First-principles data

cubic antiperovskite Ca3GeO in Pm-3m by rev-vdW-DF2 (remark: without LO-TO splitting) -> top zone-centre optical mode 350 1/cm
ordered In0.75Ga0.25P0.75Sb0.25 in R3m, +1.5% uniaxial strain along [1-100] by r²SCAN (remark: without LO-TO splitting) -> top zone-centre optical mode 350 1/cm